triclinic C14H22CuN4 in No. 2 by PBEsol+SOC (remark: doubtful) → conduction-band effective mass 4.94 m0